First-principles data

| formula | case | functional | time of maximum potential energy [fs] | PKA displacement at the potential energy maximum [angstrom] | minimum N–N distance reached in the cell [angstrom] | minimum N–O distance reached in the cell [angstrom] | minimum N–Si distance reached in the cell [angstrom] | minimum O–O distance reached in the cell [angstrom] |
|---|---|---|---|---|---|---|---|---|
| Si2N2O | silicon recoil atom, sinoite, lattice a > b > c, PKA coordinated by 3 N + 1 O, 200 atoms, T = 0 K, launched ≈3° off [010], 31° off the direction to a bonded neighbour, its line missing the N atom 1.5 Å ahead by 0.9 Å, E_PKA = 51.4 eV, one trajectory | r2SCAN molecular dynamics | 80.9 | 6.37 | 1.35 | 2.27 | 1.22 | 2.40 |